Relaxed structures from a DFT study of the reaction O-Zr(MeCp)2(OMe)* + O3 → O-Zr(MeCp)(OMe)(MeCpO3)* (oxidant's insertion; following O-H* + Zr(MeCp)2Me(OMe) → O-Zr(MeCp)2(OMe)* + CH4; the grafted Zr is bonded to one O of the surface) on α-cristobalite SiO2(101) with 4.9 single silanols per nm²

They can include metastable forms and reference structures, such as a clean host or a free molecule. Learned potentials proposed many of the starting structures, and made any amorphous part.

A molecule (C14H20OZr), relaxed in r2SCAN+rVV10:
36
C14H20OZr
Zr 0.281 -0.255 -0.076
C -1.011 -1.707 -1.683
C -1.557 -2.029 -0.416
C -2.947 -1.749 0.047
C -0.537 -2.652 0.33
C 0.621 -2.762 -0.484
C 0.324 -2.193 -1.734
H -1.544 -1.223 -2.489
H -2.969 -1.549 1.119
H -3.599 -2.604 -0.149
H -3.371 -0.885 -0.466
H -0.621 -2.975 1.357
H 1.564 -3.192 -0.185
H 0.994 -2.116 -2.576
C 0.267 2.013 -1.219
C 1.234 2.128 -0.193
C 1.16 3.014 1.008
C 2.295 1.249 -0.521
C 1.986 0.602 -1.738
C 0.724 1.073 -2.17
H -0.676 2.542 -1.251
H 1.895 3.82 0.941
H 1.363 2.463 1.929
H 0.175 3.469 1.1
H 3.187 1.099 0.067
H 2.604 -0.124 -2.244
H 0.206 0.774 -3.069
C 1.775 -0.784 1.572
H 2.033 0.111 2.147
H 1.316 -1.5 2.26
H 2.711 -1.223 1.214
C -2.004 1.463 1.528
O -1.104 0.515 1.058
H -1.728 1.785 2.538
H -3.02 1.053 1.569
H -2.025 2.352 0.884

A slab (C13H32O65Si32Zr), relaxed in r2SCAN+rVV10 with the first 40 atoms held:
143
Lattice="12.8567 0 0 -2.0524 12.6918 0 0 0 25" pbc="T T F"
H 7.08 2.814 6
H 3.353 5.987 6
H -0.375 9.16 6
H 8.755 12.333 6
H 1.73 0.184 6.474
H 10.859 3.357 6.474
H 7.132 6.53 6.474
H 3.405 9.703 6.474
O 5.86 1.102 7.332
O 2.133 4.275 7.332
O 11.262 7.448 7.332
O 7.535 10.621 7.332
Si 6.589 2.542 7.355
Si 2.862 5.715 7.355
Si -0.866 8.888 7.355
Si 8.264 12.061 7.355
Si 2.254 0.295 7.843
O 9.267 0.518 7.774
Si 11.383 3.467 7.843
O 5.539 3.691 7.774
Si 7.656 6.64 7.843
O 1.812 6.864 7.774
Si 3.929 9.813 7.843
O 10.941 10.037 7.774
O 0 2.816 7.898
O 9.129 5.989 7.898
O 5.402 9.162 7.898
O 1.675 12.335 7.898
Si 5.232 0.017 8.345
O 2.383 1.84 8.29
Si 1.505 3.19 8.345
O 11.512 5.013 8.29
Si 10.634 6.363 8.345
O 7.785 8.186 8.29
Si 6.907 9.536 8.345
O 4.058 11.358 8.29
O 7.806 2.577 8.414
O 4.078 5.75 8.414
O 0.351 8.923 8.414
O 9.481 12.096 8.414
Si 5.378 4.893 8.85
Si 9.108 1.72 8.855
O 10.407 2.678 8.864
O 6.68 5.849 8.863
Si 1.65 8.061 8.852
O 2.951 9.02 8.864
Si 10.78 11.238 8.855
O -0.774 12.192 8.864
O 5.188 0.659 9.835
O 1.531 3.859 9.802
O 10.661 7.003 9.825
O 6.941 10.179 9.82
O 5.194 4.318 10.347
O 1.46 7.452 10.337
O 8.942 1.155 10.363
O 10.583 10.67 10.356
O 0.127 2.155 11.221
Si 0.871 3.598 11.24
O 9.209 5.337 11.24
O 5.452 8.523 11.209
Si 4.563 0.44 11.313
Si 9.993 6.756 11.266
Si 6.252 9.933 11.251
O 1.746 11.701 11.316
O -0.196 4.773 11.554
O 8.973 7.961 11.6
O 5.245 11.148 11.575
O 3.55 1.625 11.735
Si 9.414 1.361 11.902
Si 5.665 4.541 11.879
Si 1.929 7.665 11.872
Si 11.06 10.865 11.893
O 7.137 3.933 12.138
O 3.407 7.069 12.133
O -0.333 10.235 12.129
O 10.899 0.791 12.167
O 5.796 6.113 12.243
O 2.042 9.234 12.211
O 9.503 2.926 12.296
O 2.037 3.687 12.343
O -1.667 12.427 12.281
O 5.782 0.458 12.382
Si 12.458 1.141 12.378
Si 8.68 4.309 12.381
O 11.148 6.765 12.401
Si 4.948 7.482 12.352
O 7.403 9.936 12.388
Si 1.214 10.608 12.392
Si -0.392 5.877 12.724
Si 8.731 9.083 12.745
Si 5.03 12.263 12.733
O 8.372 0.548 12.836
Si 3.316 2.806 12.841
O 4.627 3.774 12.839
O 0.885 6.866 12.822
O 9.995 10.086 12.835
O -0.125 1.86 13.822
O 8.897 5.008 13.844
O 5.174 8.189 13.807
O 1.408 11.17 13.9
H 0.808 1.881 14.098
O -0.716 5.1 14.124
H 6.087 8.169 14.131
O 4.698 11.514 14.143
H -0.468 4.166 14.152
H 9.804 4.974 14.178
O 8.375 8.351 14.158
H 4.972 10.593 14.228
H 2.315 11.341 14.184
O 2.941 2.274 14.294
H 3.322 5.335 14.348
H 8.721 7.461 14.294
H 6.757 2.325 14.398
H 6.104 5.006 14.855
C 3.324 5.134 15.409
C 6.701 2.127 15.474
H 0.507 12.42 15.537
H 7.018 1.095 15.654
H 1.152 4.865 15.846
O 5.398 2.333 15.928
C 5.873 5.384 15.851
H 6.061 6.462 15.851
H 7.405 2.798 15.978
Zr 3.528 2.689 16.235
C 2.173 4.876 16.2
C 4.461 5.111 16.241
H 3.226 12.153 16.195
C 2.599 0.31 16.445
H 0.61 1.327 16.472
H 6.57 4.928 16.554
C 1.578 1.171 16.927
C 2.913 12.289 17.23
C 3.693 0.369 17.33
C 2.6 4.699 17.529
C 4.012 4.804 17.552
H 2.794 11.297 17.676
H 5.775 0.105 17.754
C 2.041 1.764 18.116
C 3.361 1.303 18.348
H 1.966 4.526 18.382
H 4.645 4.712 18.424
H 1.487 2.442 18.744
H 3.995 1.576 19.18

A slab (C13H32O65Si32Zr), relaxed in r2SCAN+rVV10 with the first 40 atoms held:
143
Lattice="12.8567 0 0 -2.0524 12.6918 0 0 0 25" pbc="T T F"
H 7.08 2.814 6
H 3.353 5.987 6
H -0.375 9.16 6
H 8.755 12.333 6
H 1.73 0.184 6.474
H 10.859 3.357 6.474
H 7.132 6.53 6.474
H 3.405 9.703 6.474
O 5.86 1.102 7.332
O 2.133 4.275 7.332
O 11.262 7.448 7.332
O 7.535 10.621 7.332
Si 6.589 2.542 7.355
Si 2.862 5.715 7.355
Si -0.866 8.888 7.355
Si 8.264 12.061 7.355
Si 2.254 0.295 7.843
O 9.267 0.518 7.774
Si 11.383 3.467 7.843
O 5.539 3.691 7.774
Si 7.656 6.64 7.843
O 1.812 6.864 7.774
Si 3.929 9.813 7.843
O 10.941 10.037 7.774
O 0 2.816 7.898
O 9.129 5.989 7.898
O 5.402 9.162 7.898
O 1.675 12.335 7.898
Si 5.232 0.017 8.345
O 2.383 1.84 8.29
Si 1.505 3.19 8.345
O 11.512 5.013 8.29
Si 10.634 6.363 8.345
O 7.785 8.186 8.29
Si 6.907 9.536 8.345
O 4.058 11.358 8.29
O 7.806 2.577 8.414
O 4.078 5.75 8.414
O 0.351 8.923 8.414
O 9.481 12.096 8.414
Si 9.109 1.722 8.845
Si 5.378 4.89 8.85
Si 10.774 11.238 8.848
O 10.407 2.681 8.861
O 6.678 5.847 8.864
Si 1.651 8.066 8.857
O 2.954 9.02 8.864
O -0.774 12.186 8.866
O 5.284 0.629 9.837
O 1.534 3.829 9.825
O 10.673 7.005 9.822
O 6.89 10.165 9.836
O 8.95 1.145 10.34
O 5.186 4.284 10.336
O 10.514 10.666 10.335
O 1.461 7.519 10.369
O 0.087 2.141 11.221
O 9.156 5.368 11.208
O 1.746 11.673 11.234
Si 4.622 0.38 11.284
Si 0.865 3.562 11.262
Si 9.98 6.761 11.25
O 5.461 8.545 11.322
Si 6.251 9.962 11.306
O 3.595 1.598 11.579
O -0.158 4.764 11.603
O 8.979 7.981 11.575
O 5.267 11.177 11.683
Si 9.406 1.396 11.87
Si 5.655 4.511 11.868
Si 1.917 7.701 11.915
Si 11.039 10.848 11.853
O -0.347 10.204 11.973
O 7.129 3.907 12.134
O 10.869 0.772 12.168
O 9.548 2.972 12.212
O 5.765 6.081 12.204
O 3.387 7.094 12.163
Si 8.671 4.317 12.349
Si 1.163 10.637 12.331
O -1.674 12.407 12.252
Si 12.43 1.11 12.37
O 2.023 3.567 12.393
O 11.128 6.742 12.391
Si 4.941 7.455 12.408
O 2.006 9.259 12.352
O 7.449 9.966 12.399
O 5.733 0.385 12.452
Si 3.354 2.709 12.73
Si -0.403 5.886 12.746
Si 8.751 9.079 12.742
O 8.324 0.683 12.81
O 4.605 3.732 12.825
O 0.859 6.892 12.841
O 10.029 10.067 12.848
Si 5.056 12.292 12.86
O -0.151 1.797 13.825
O 8.895 5.006 13.815
O 1.248 11.411 13.769
O 5.149 8.008 13.916
H 0.765 1.752 14.135
O 3.037 1.948 14.14
O 8.418 8.319 14.146
H 3.333 1.029 14.184
H 9.798 4.951 14.159
O -0.748 5.154 14.162
H 8.692 7.397 14.222
H 6.051 8.234 14.174
H -0.396 4.266 14.292
O 4.968 11.652 14.312
H 8.013 12.184 14.319
H 1.612 10.901 14.499
H 6.212 2.819 14.599
H 3.32 9.863 14.747
H 9.783 2.203 14.836
C 7.847 12.159 15.385
C 6.349 2.619 15.665
O 7.17 1.506 15.838
H 1.955 9.437 15.827
C 3.033 9.631 15.776
H 7.573 9.979 15.782
C 10.098 2.014 15.863
H 11.158 2.266 15.937
H 3.532 8.695 16.022
H 5.356 2.464 16.108
H 6.803 3.506 16.123
H 2.216 12.483 16.066
C 9.877 0.589 16.24
C 7.601 10.992 16.158
Zr 5.421 12.318 16.198
H 9.532 2.681 16.514
C 3.425 10.719 16.718
C 2.93 12.05 16.751
C 9.576 0.115 17.542
C 7.419 11.394 17.494
C 5.581 0.032 17.84
C 4.363 10.599 17.765
H 4.912 9.7 18.004
H 5.412 1.062 18.116
H 7.219 10.745 18.332
H 9.475 0.734 18.423
C 4.427 11.836 18.463
H 5.042 12.051 19.323

A slab (C13H32O65Si32Zr), relaxed in r2SCAN+rVV10 with the first 40 atoms held:
143
Lattice="12.8567 0 0 -2.0524 12.6918 0 0 0 25" pbc="T T F"
H 7.08 2.814 6
H 3.353 5.987 6
H -0.375 9.16 6
H 8.755 12.333 6
H 1.73 0.184 6.474
H 10.859 3.357 6.474
H 7.132 6.53 6.474
H 3.405 9.703 6.474
O 5.86 1.102 7.332
O 2.133 4.275 7.332
O 11.262 7.448 7.332
O 7.535 10.621 7.332
Si 6.589 2.542 7.355
Si 2.862 5.715 7.355
Si -0.866 8.888 7.355
Si 8.264 12.061 7.355
Si 2.254 0.294 7.843
O 9.266 0.518 7.774
Si 11.383 3.467 7.843
O 5.539 3.691 7.774
Si 7.656 6.64 7.843
O 1.812 6.864 7.774
Si 3.929 9.813 7.843
O 10.942 10.037 7.774
O 0 2.816 7.898
O 9.129 5.989 7.898
O 5.402 9.162 7.898
O 1.675 12.335 7.898
Si 5.232 0.017 8.345
O 2.383 1.84 8.29
Si 1.505 3.19 8.345
O 11.512 5.013 8.29
Si 10.634 6.363 8.345
O 7.785 8.186 8.29
Si 6.907 9.536 8.345
O 4.058 11.358 8.29
O 7.806 2.577 8.414
O 4.078 5.75 8.414
O 0.351 8.923 8.414
O 9.48 12.096 8.414
Si 9.109 1.722 8.846
Si 5.378 4.89 8.848
Si 10.774 11.236 8.849
O 10.408 2.68 8.863
O 6.678 5.849 8.864
Si 1.651 8.066 8.858
O 2.953 9.021 8.863
O -0.774 12.187 8.867
O 5.253 0.641 9.829
O 1.543 3.831 9.825
O 10.675 7.012 9.819
O 6.877 10.183 9.831
O 8.952 1.147 10.345
O 5.201 4.272 10.331
O 10.52 10.656 10.333
O 1.48 7.502 10.365
O 0.138 2.135 11.242
O 9.202 5.351 11.208
Si 4.62 0.418 11.292
Si 0.894 3.567 11.272
Si 10.001 6.759 11.256
O 5.468 8.553 11.312
Si 6.257 9.968 11.308
O 1.811 11.682 11.338
O 3.591 1.626 11.603
O -0.142 4.758 11.615
O 8.985 7.961 11.597
O 5.265 11.171 11.725
Si 11.075 10.825 11.843
Si 9.454 1.381 11.864
Si 5.696 4.508 11.853
Si 1.948 7.699 11.907
O -0.314 10.175 11.937
O 10.916 0.755 12.132
O 7.169 3.897 12.118
O 9.582 2.952 12.228
O 5.811 6.081 12.166
O 3.418 7.083 12.162
O -1.634 12.384 12.239
Si 8.712 4.304 12.347
O 2.049 9.255 12.323
O 5.795 0.501 12.396
Si 12.474 1.085 12.368
O 2.051 3.594 12.405
O 11.157 6.75 12.388
Si 4.973 7.445 12.389
O 7.47 9.975 12.38
Si 1.175 10.617 12.387
Si -0.375 5.894 12.747
Si 8.764 9.086 12.742
O 8.399 0.645 12.827
Si 3.382 2.743 12.758
O 4.66 3.739 12.833
O 0.894 6.89 12.838
O 10.06 10.05 12.842
Si 5.063 12.345 12.833
O -0.137 1.743 13.843
O 8.922 4.991 13.813
O 5.23 7.98 13.9
O 1.071 11.231 13.87
H 6.163 8.07 14.143
H 0.78 1.71 14.151
O 3.062 2.058 14.191
H 9.823 4.942 14.163
O -0.726 5.179 14.172
O 8.398 8.355 14.156
H -0.34 4.31 14.328
H 8.749 7.467 14.289
H 1.766 11.717 14.345
O 4.821 11.805 14.316
H 6.897 2.382 14.377
H 3.698 1.451 14.62
H 3.024 9.178 14.88
H 9.076 1.055 15.234
C 7.099 2.078 15.395
H 4.788 3.519 15.507
O 4.396 0.107 15.777
H 5.584 9.558 15.757
C 8.258 1.392 15.852
C 2.693 9.228 15.917
H 1.692 9.655 15.939
H 2.381 0.477 16.028
Zr 4.329 12.428 16.162
H 2.627 8.199 16.282
C 6.267 2.341 16.505
C 5.02 3.157 16.506
C 1.158 12.678 16.545
C 5.061 10.028 16.573
C 3.66 10.004 16.748
H 0.886 11.628 16.687
H 4.154 2.6 16.871
C 8.127 1.203 17.24
H 5.148 4.025 17.156
H 3.328 0.454 17.528
C 6.879 1.753 17.639
C 5.636 10.832 17.58
H 6.69 11.026 17.707
H 8.844 0.726 17.888
C 3.375 10.801 17.891
H 2.393 10.978 18.303
C 4.586 11.305 18.408
H 6.494 1.791 18.648
H 4.695 11.935 19.277

A slab (C13H32O68Si32Zr), relaxed in r2SCAN+rVV10 with the first 40 atoms held:
146
Lattice="12.8567 0 0 -2.0524 12.6918 0 0 0 25" pbc="T T F"
H 7.08 2.814 6
H 3.353 5.987 6
H -0.375 9.16 6
H 8.755 12.333 6
H 1.73 0.184 6.474
H 10.859 3.357 6.474
H 7.132 6.53 6.474
H 3.405 9.703 6.474
O 5.86 1.102 7.332
O 2.133 4.275 7.332
O 11.262 7.448 7.332
O 7.535 10.621 7.332
Si 6.589 2.542 7.355
Si 2.862 5.715 7.355
Si -0.866 8.888 7.355
Si 8.264 12.061 7.355
Si 2.254 0.294 7.843
O 9.266 0.518 7.774
Si 11.383 3.467 7.843
O 5.539 3.691 7.774
Si 7.656 6.64 7.843
O 1.812 6.864 7.774
Si 3.929 9.813 7.843
O 10.942 10.037 7.774
O 0 2.816 7.898
O 9.129 5.989 7.898
O 5.402 9.162 7.898
O 1.675 12.335 7.898
Si 5.232 0.017 8.345
O 2.383 1.84 8.29
Si 1.505 3.19 8.345
O 11.512 5.013 8.29
Si 10.634 6.363 8.345
O 7.785 8.186 8.29
Si 6.907 9.536 8.345
O 4.058 11.358 8.29
O 7.806 2.577 8.414
O 4.078 5.75 8.414
O 0.351 8.923 8.414
O 9.48 12.096 8.414
Si 9.11 1.725 8.843
Si 5.373 4.888 8.844
O 10.41 2.679 8.864
O 6.678 5.842 8.866
Si 1.654 8.066 8.853
O 2.953 9.025 8.862
Si 10.778 11.236 8.853
O -0.776 12.191 8.866
O 5.251 0.652 9.83
O 1.488 3.817 9.832
O 10.695 7 9.824
O 6.913 10.183 9.827
O 8.944 1.159 10.344
O 5.141 4.258 10.312
O 10.567 10.648 10.343
O 1.504 7.493 10.355
O 9.263 5.32 11.222
Si 4.614 0.415 11.291
Si 0.906 3.603 11.321
Si 10.051 6.735 11.273
O 5.535 8.486 11.257
Si 6.289 9.917 11.291
O 1.769 11.697 11.285
O 0.146 2.174 11.392
O 9.014 7.931 11.598
O 3.609 1.623 11.657
O -0.115 4.794 11.699
O 5.257 11.089 11.693
Si 5.721 4.457 11.806
Si 9.45 1.356 11.864
O 7.191 3.805 11.931
Si 2.004 7.715 11.882
Si 11.096 10.822 11.864
O -0.293 10.177 12.029
O 10.912 0.724 12.111
O 5.866 6.026 12.131
O 3.468 7.078 12.133
O 9.559 2.91 12.306
Si 8.691 4.276 12.316
Si 5.033 7.392 12.344
O 2.124 9.282 12.255
O -1.624 12.382 12.251
O 5.791 0.408 12.402
Si 12.459 1.061 12.437
O 2.136 3.665 12.365
O 11.194 6.755 12.412
O 7.483 9.935 12.384
Si 1.223 10.62 12.367
Si 8.788 9.053 12.74
O 8.401 0.562 12.794
Si 3.419 2.779 12.78
Si -0.309 5.955 12.823
O 0.946 6.97 12.841
O 10.065 10.041 12.844
Si 5.069 12.258 12.798
O 4.743 3.707 12.853
O 8.758 5.059 13.737
O 5.328 7.93 13.851
O 1.257 11.246 13.864
O -0.122 1.534 13.968
H 6.271 7.959 14.07
H 8.779 7.41 14.246
O 8.433 8.307 14.152
H 2.038 11.717 14.176
O 3.188 2.154 14.261
O -0.413 5.37 14.322
O 4.871 11.687 14.283
H 2.282 1.869 14.431
H 7.475 2.113 14.406
H 12.109 2.1 14.445
H 11.734 4.753 14.549
H 8.844 4.552 14.566
H 3.206 9.18 14.88
H 9.531 0.536 15.123
O 10.764 3.239 15.174
C 7.724 1.795 15.408
H 5.862 9.347 15.607
C 8.787 0.952 15.783
H 5.09 2.797 15.815
C 2.952 9.173 15.94
H 0.787 12.495 16.025
H 1.99 9.666 16.074
O 4.87 0.03 16.177
H 2.839 8.124 16.232
Zr 4.682 12.193 16.203
O 10.142 3.333 16.333
O 8.975 3.888 16.261
H 6.133 4.079 16.419
C 5.416 9.793 16.479
C 6.975 2.145 16.585
C 5.803 3.052 16.603
C 3.587 0.222 16.704
C 4.023 9.819 16.75
H 3.389 1.291 16.824
C 8.736 0.81 17.189
C 6.09 10.502 17.489
H 5.295 3.029 17.567
H 7.159 10.629 17.56
C 7.576 1.48 17.669
H 1.44 12.425 17.68
H 9.455 0.283 17.795
C 3.853 10.562 17.955
H 2.904 10.773 18.426
C 5.117 10.981 18.411
H 7.266 1.557 18.7
H 5.314 11.559 19.301

A slab (C13H32O68Si32Zr), relaxed in r2SCAN+rVV10 with the first 40 atoms held:
146
Lattice="12.8567 0 0 -2.0524 12.6918 0 0 0 25" pbc="T T F"
H 7.08 2.814 6
H 3.353 5.987 6
H -0.375 9.16 6
H 8.755 12.333 6
H 1.73 0.184 6.474
H 10.859 3.357 6.474
H 7.132 6.53 6.474
H 3.405 9.703 6.474
O 5.86 1.102 7.332
O 2.133 4.275 7.332
O 11.262 7.448 7.332
O 7.535 10.621 7.332
Si 6.589 2.542 7.355
Si 2.862 5.715 7.355
Si -0.866 8.888 7.355
Si 8.264 12.061 7.355
Si 2.254 0.294 7.843
O 9.266 0.518 7.774
Si 11.383 3.467 7.843
O 5.539 3.691 7.774
Si 7.656 6.64 7.843
O 1.812 6.864 7.774
Si 3.929 9.813 7.843
O 10.942 10.037 7.774
O 0 2.816 7.898
O 9.129 5.989 7.898
O 5.402 9.162 7.898
O 1.675 12.335 7.898
Si 5.232 0.017 8.345
O 2.383 1.84 8.29
Si 1.505 3.19 8.345
O 11.512 5.013 8.29
Si 10.634 6.363 8.345
O 7.785 8.186 8.29
Si 6.907 9.536 8.345
O 4.058 11.358 8.29
O 7.806 2.577 8.414
O 4.078 5.75 8.414
O 0.351 8.923 8.414
O 9.48 12.096 8.414
Si 9.109 1.725 8.844
Si 5.374 4.888 8.845
O 10.411 2.678 8.864
O 6.678 5.843 8.866
Si 1.653 8.065 8.856
O 2.953 9.023 8.863
Si 10.778 11.237 8.854
O -0.775 12.191 8.866
O 5.246 0.644 9.832
O 1.518 3.829 9.823
O 10.69 6.997 9.825
O 6.902 10.179 9.83
O 8.929 1.176 10.349
O 5.159 4.261 10.318
O 10.561 10.665 10.349
O 1.491 7.493 10.358
O 9.251 5.315 11.221
Si 4.618 0.409 11.298
O 0.136 2.168 11.321
Si 0.902 3.596 11.289
Si 10.036 6.732 11.269
O 5.517 8.495 11.271
Si 6.28 9.923 11.297
O 1.792 11.68 11.313
O 3.597 1.612 11.646
O -0.128 4.787 11.639
O 9.004 7.93 11.594
O 5.259 11.103 11.704
Si 5.711 4.463 11.822
Si 9.443 1.366 11.867
Si 1.984 7.692 11.892
Si 11.085 10.829 11.873
O 7.181 3.815 11.99
O -0.301 10.191 12.027
O 10.91 0.734 12.079
O 5.851 6.032 12.15
O 3.454 7.066 12.132
O 9.561 2.918 12.326
Si 8.691 4.285 12.336
O 2.091 9.253 12.288
O -1.644 12.387 12.286
O 5.801 0.433 12.4
Si 12.454 1.081 12.397
O 2.102 3.641 12.367
O 11.179 6.743 12.412
Si 5.014 7.398 12.356
O 7.478 9.935 12.386
Si 1.216 10.61 12.389
Si 8.779 9.05 12.741
O 8.406 0.575 12.808
Si 3.399 2.765 12.771
O 4.711 3.709 12.847
Si -0.334 5.916 12.791
O 0.937 6.91 12.842
O 10.059 10.035 12.846
Si 5.07 12.275 12.811
O 8.818 5.089 13.741
O -0.126 1.62 13.912
O 5.288 7.94 13.864
O 1.23 11.229 13.885
H 6.227 7.986 14.096
O 8.428 8.297 14.149
O 3.17 2.132 14.247
H 12.381 2.478 14.177
O -0.484 5.217 14.244
H 8.745 7.386 14.222
H 2.007 11.67 14.251
O 4.867 11.712 14.295
H 2.279 1.797 14.405
H 7.24 2.196 14.395
H 8.718 4.623 14.597
H 11.493 4.997 14.575
H 3.183 9.136 15
H 9.407 0.784 15.147
C 7.501 1.904 15.402
H 5.833 9.413 15.637
C 8.624 1.144 15.796
H 4.791 2.741 15.799
O 10.601 3.577 15.828
H 0.673 12.44 15.975
C 2.941 9.182 16.061
O 2.708 12.643 16.118
H 1.98 9.684 16.179
Zr 4.612 12.246 16.206
O 8.516 4.104 16.286
H 5.762 4.076 16.413
H 2.828 8.151 16.409
C 5.404 9.868 16.513
C 6.713 2.196 16.568
C 5.488 3.031 16.586
C 3.484 0.109 16.674
O 9.663 3.663 16.718
C 4.021 9.87 16.826
H 3.291 1.165 16.884
C 8.567 1.001 17.197
C 6.093 10.622 17.482
H 7.159 10.786 17.512
H 4.984 2.973 17.55
H 1.341 12.235 17.609
C 7.351 1.585 17.66
H 9.31 0.521 17.813
C 3.869 10.638 18.016
C 5.137 11.098 18.422
H 2.931 10.838 18.513
H 7.025 1.645 18.688
H 5.346 11.703 19.291

A slab (C13H32O68Si32Zr), relaxed in r2SCAN+rVV10 with the first 40 atoms held:
146
Lattice="12.8567 0 0 -2.0524 12.6918 0 0 0 25" pbc="T T F"
H 7.08 2.814 6
H 3.353 5.987 6
H -0.375 9.16 6
H 8.755 12.333 6
H 1.73 0.184 6.474
H 10.859 3.357 6.474
H 7.132 6.53 6.474
H 3.405 9.703 6.474
O 5.86 1.102 7.332
O 2.133 4.275 7.332
O 11.262 7.448 7.332
O 7.535 10.621 7.332
Si 6.589 2.542 7.355
Si 2.862 5.715 7.355
Si -0.866 8.888 7.355
Si 8.264 12.061 7.355
Si 2.254 0.294 7.843
O 9.266 0.518 7.774
Si 11.383 3.467 7.843
O 5.539 3.691 7.774
Si 7.656 6.64 7.843
O 1.812 6.864 7.774
Si 3.929 9.813 7.843
O 10.942 10.037 7.774
O 0 2.816 7.898
O 9.129 5.989 7.898
O 5.402 9.162 7.898
O 1.675 12.335 7.898
Si 5.232 0.017 8.345
O 2.383 1.84 8.29
Si 1.505 3.19 8.345
O 11.512 5.013 8.29
Si 10.634 6.363 8.345
O 7.785 8.186 8.29
Si 6.907 9.536 8.345
O 4.058 11.358 8.29
O 7.806 2.577 8.414
O 4.078 5.75 8.414
O 0.351 8.923 8.414
O 9.48 12.096 8.414
Si 9.108 1.723 8.837
Si 5.374 4.889 8.845
O 10.409 2.678 8.866
O 6.679 5.843 8.866
Si 1.654 8.066 8.851
O 2.953 9.025 8.862
Si 10.778 11.237 8.854
O -0.775 12.192 8.865
O 5.255 0.657 9.827
O 1.487 3.812 9.836
O 10.694 6.991 9.83
O 6.91 10.182 9.828
O 8.925 1.129 10.322
O 5.153 4.266 10.318
O 1.505 7.486 10.349
O 10.577 10.662 10.351
O 9.261 5.313 11.23
Si 4.623 0.411 11.289
Si 0.912 3.59 11.327
Si 10.057 6.723 11.284
O 5.552 8.474 11.262
Si 6.296 9.91 11.295
O 1.784 11.69 11.273
O 0.151 2.162 11.393
O 9.027 7.922 11.62
O 3.614 1.612 11.662
O -0.108 4.779 11.718
O 5.258 11.072 11.711
Si 9.458 1.32 11.83
Si 5.734 4.455 11.813
O 7.204 3.803 11.941
Si 2.014 7.707 11.872
Si -1.746 10.829 11.872
O 10.917 0.675 12.048
O -0.278 10.181 12.031
O 3.478 7.065 12.117
O 9.597 2.879 12.244
O 5.88 6.021 12.157
O 2.141 9.275 12.24
Si 8.716 4.237 12.309
O -1.61 12.384 12.284
O 5.801 0.405 12.398
Si 12.443 1.052 12.431
O 2.142 3.649 12.37
O 11.198 6.731 12.427
Si 5.039 7.386 12.35
O 7.497 9.935 12.381
Si 1.242 10.613 12.358
Si 8.801 9.058 12.747
O 8.413 0.551 12.782
Si 3.43 2.77 12.783
Si -0.292 5.948 12.836
O 0.955 6.971 12.833
O 10.082 10.04 12.847
Si 5.075 12.254 12.804
O 4.752 3.699 12.851
O 8.823 4.883 13.795
O 5.308 7.936 13.857
O 1.296 11.239 13.855
O -0.221 1.549 13.966
H 6.245 7.958 14.098
O 8.437 8.342 14.172
H 2.1 11.677 14.158
O 3.214 2.152 14.269
O -0.369 5.387 14.343
H 8.851 7.487 14.335
O 4.877 11.708 14.297
H 11.987 2.125 14.399
H 7.395 2.167 14.374
H 9.457 4.402 14.37
H 2.314 1.862 14.458
H 11.802 4.759 14.617
H 9.526 0.662 15.013
H 3.228 9.231 14.955
O 10.663 3.405 15.166
C 7.687 1.848 15.364
H 5.911 9.42 15.598
C 8.801 1.073 15.697
H 5.054 2.779 15.863
C 3.017 9.209 16.023
H 0.839 12.432 15.991
O 4.903 0.061 16.215
H 2.05 9.681 16.198
Zr 4.716 12.255 16.214
H 2.935 8.156 16.309
O 10.177 3.538 16.428
H 6.074 4.1 16.409
C 5.486 9.865 16.482
C 6.986 2.195 16.567
C 5.786 3.066 16.621
C 3.595 0.177 16.704
H 3.341 1.232 16.84
C 4.104 9.873 16.799
C 8.832 0.956 17.125
O 10.424 2.554 17.19
C 6.184 10.602 17.458
H 7.253 10.75 17.487
C 7.651 1.569 17.636
H 5.314 3.038 17.603
H 9.544 0.382 17.692
H 1.441 12.353 17.665
C 3.963 10.627 17.997
C 5.236 11.077 18.404
H 3.028 10.829 18.499
H 7.384 1.654 18.679
H 5.453 11.668 19.282
